{"compound": "Si dangling bond (backed by three O) with added F near the interface of SiO2 on Si(001)", "system": "distance from interface 1 into the amorphous SiO₂: 3.1 Å", "method": "r2SCAN meta-GGA", "remark": "one site in one model; shallow levels aren't counted; a lower structure may be missing", "charge state of lowest formation energy over the whole Si band gap [e]": 0.00}